Crystal, Case, Functional, Remark, A_iso(¹¹⁵In) [MHz], ¹¹⁵In hyperfine coupling tensor principal component (smallest in magnitude) [MHz], Principal ¹¹⁵In hyperfine coupling constant of intermediate magnitude [MHz], Largest-magnitude eigenvalue of the In-115 hyperfine matrix [MHz]
low-density amorphous InGaZnO4 (4.75 g/cm³), "In atom (neighbours O at 2.16, 2.20, 2.34, 2.44 and 2.47 Å; nearest metal Ga at 3.06 Å; 2.06 Å from the defect) with the most spin in its sphere at an O vacancy (charge +1; the missing O was bonded to 1 In and 3 Zn; nearest metals In at 2.1 Å, Zn at 2.1 Å, Zn at 2.4 Å, Zn at 3.0 Å and Zn at 3.1 Å)", HSE06 on r2SCAN geometries, not checked against measurements; a learned potential made the glass; it may ionize in a larger cell; this method's Ga and In couplings were 30 to 70% too small in two measured radicals; the isotropic part lacks core polarization; this form is never the stable one in HSE06, 5522, 5465, 5467, 5635